Cu₂Nb₄O₁₁ (space group Cc) by r²SCAN+U => mass density 5.31 g/cm3
Ag2MgSiTe4 (space group I-42m) by r2SCAN => mass density 5.16 g/cm3, ΔE vs. competing phases 18 meV per atom, cohesive energy per atom 2.98 eV atom⁻¹
Zr₃Mo₃Sb₄Te₁₀ (space group R3m) by r²SCAN+rVV10 => mass density 7.92 g/cm3, cohesive energy per atom 4.08 eV atom⁻¹
LiMg3SnB4H (space group P3m1) by r2SCAN => mass density 3.35 g/cm3, cohesive energy per atom 3.86 eV atom⁻¹, density of states at the Fermi level 0.19 per eV per atom
NiMn₅N₅ (space group P4/mmm) by PBEsol => mass density 6.95 g/cm3, ΔE vs. competing phases 78 meV per atom, density of states at the Fermi level 0.38 per eV per atom
Ca₂GeSi (space group Amm2) by r2SCAN => mass density 3.12 g/cm3, ΔE vs. competing phases 6 meV per atom, cohesive energy per atom 3.86 eV atom⁻¹, density of states at the Fermi level 0.36 per eV per atom
Cs₂SrVO₄ (space group P2₁/m) by r²SCAN+U => mass density 4.56 g/cm3, ΔE vs. competing phases 50 meV per atom
copper(II) metavanadate (space group P1̄) by r²SCAN+U => mass density 3.96 g/cm3, ΔE vs. competing phases -3 meV per atom
BaHfSe3 (space group Pbca) by r²SCAN+rVV10 => mass density 6.49 g/cm3, cohesive energy per atom 5.31 eV atom⁻¹
Ru₂B (space group Pnnm) by HSE06 => mass density 10.20 g/cm3
LiPdSn (space group P6₃/mmc) by r2SCAN => mass density 7.43 g/cm3, cohesive energy per atom 3.55 eV atom⁻¹, density of states at the Fermi level 0.302 per eV per atom
MgNi₃O₄ (space group Pm3̄m) by r²SCAN+U => mass density 5.99 g/cm3, ΔE vs. competing phases -6 meV per atom